Simulation summary

[GFN1-xTB (tight binding)] 21H-SiC, (0001)-plane biaxial strain: +1%: calculated Eg^dir = 2.775 eV [expt.: unstrained SiC (3C, F-43m): smallest direct gap = 5.8 eV (X5v-X1c critical point transition, assigned with band calculation, reflectivity)]
[GW (G₀W₀@r²SCAN)] MgCa2O3 (space group P-3m1, trigonal): calculated Eg^dir = 6.696 eV